low-cristobalite SiO₂ (101) facet carrying trimethylsilyloxy groups at 2.4/nm² and OH at 2.4/nm², Ni atom (in C10H10Ni; bonded to 8 C) of reacted NiCp2 (turned into C11H13Ni (with CH3 from the slab, on Si)), θ = 0.61 nm⁻² by r²SCAN+rVV10 (remark: one of several forms of this termination; other products may be lower) => shortest Ni–C bond length 1.88 angstrom, longest Ni–C bond 2.13 angstrom, Δz above the uppermost heavy atom of the adsorbate-free surface 0.6 angstrom